First-principles data

When a surface Pt atom (bonded to 9 Pt, and to C of the adsorbate; 0.1 Å above the adsorbate-free surface's top heavy atom) beside intact adsorbed hexafluoroacetylacetone (enol) on clean Pt(111) surface (at a coverage of 0.94/nm²) is calculated with r²SCAN+rVV10, the length of the shortest platinum–platinum bond is 2.75 angstrom, the longest Pt-Pt bond distance is 2.89 angstrom and the Pt–C bond length to the adsorbate is 2.11 angstrom.